First-principles data

- lead(II) titanate in Pm-3m, No. 221, pressure: 5 GPa: HSEsol computed minimum direct band gap 2.617 eV
- fluorite-type PtGa2: GGA-PBE formation energy per atom -0.53 eV/atom
- Be2HfCo in Fm-3m, No. 225: GGA-PBEsol D_calc 9.354 g cm⁻³, average distance from each atom to its closest neighbor 2.451 Å, lattice parameter a 5.661 Å, mean Hf-site bond distance (CN = 8) 2.451 Å
- SnSi4C2Ge3 in Cm, No. 8, ε_biax = +1% in the (001) plane: GFN1-xTB (tight binding) cell volume per atom 18.4 Å3/atom